{"formula": "amorphous 2:3:1 indium-gallium-zinc oxide", "case": "O atom (neighbours Ga at 1.89 Å (which has 4 O), Ga at 1.97 Å (4 O), In at 2.20 Å (5 O); 1.97 Å from the defect) at an O vacancy (charge +2; the missing O was bonded to 1 In and 2 Ga; nearest metals Ga at 2.0 Å, In at 2.0 Å, Ga at 3.0 Å, Ga at 3.1 Å and Ga at 3.5 Å)", "xc": "LAK with a full core hole on r2SCAN geometries", "remark": "such values missed their lab check; a learned potential made the glass", "shift of the onset of the O K-edge absorption (relative to the same atom without the defect) [eV]": -0.38, "shift of the centroid of the O K-edge absorption (relative to the same atom without the defect) [eV]": -0.22}
{"formula": "amorphous Ga2O3", "case": "O atom (neighbours Ga at 1.83 Å (which has 4 O), Ga at 1.93 Å (5 O), Ga at 1.97 Å (4 O); 3.03 Å from the defect) at an O vacancy (charge 0; the missing O was bonded to 3 Ga; nearest metals Ga at 1.4 Å, Ga at 1.7 Å, Ga at 2.3 Å, Ga at 3.3 Å and Ga at 3.4 Å)", "xc": "r2SCAN with a full core hole", "remark": "such values missed their lab check; a learned potential made the glass; includes a lasting rearrangement of the glass", "shift of the onset of the O K-edge absorption (relative to the same atom without the defect) [eV]": -0.70, "shift of the centroid of the O K-edge absorption (relative to the same atom without the defect) [eV]": 0.10}
{"formula": "a-InGaZnO4 (cooling rate 3 K/ps)", "case": "O atom (of a hydroxyl; neighbours Ga at 2.04 Å (which has 5 O), Zn at 2.16 Å (5 O), In at 2.18 Å (6 O); H at 1.001 Å; 1.0 Å from the defect) at interstitial H (charge +1; as a hydroxyl; nearest metals Zn at 2.3 Å, Ga at 2.4 Å, Zn at 2.4 Å, In at 2.6 Å and Zn at 2.7 Å)", "xc": "r2SCAN with a full core hole", "remark": "such values missed their lab check; a learned potential made the glass", "shift of the onset of the O K-edge absorption (relative to the same atom without the defect) [eV]": 1.66, "shift of the centroid of the O K-edge absorption (relative to the same atom without the defect) [eV]": 1.10}
{"formula": "non-crystalline Ga-Zn oxide of metal composition Ga:Zn = 5:1", "case": "O atom (neighbours Ga at 1.83 Å (which has 4 O), Ga at 1.90 Å (3 O), Zn at 1.99 Å (4 O); 3.01 Å from the defect) at an O vacancy (charge 0; the missing O was bonded to 2 Ga and 1 Zn; nearest metals Ga at 1.6 Å, Ga at 1.8 Å, Zn at 2.5 Å, Ga at 3.0 Å and Ga at 3.3 Å)", "xc": "r2SCAN with half a core hole", "remark": "such values missed their lab check; a learned potential made the glass", "shift of the onset of the O K-edge absorption (relative to the same atom without the defect) [eV]": -0.68, "shift of the centroid of the O K-edge absorption (relative to the same atom without the defect) [eV]": -0.05}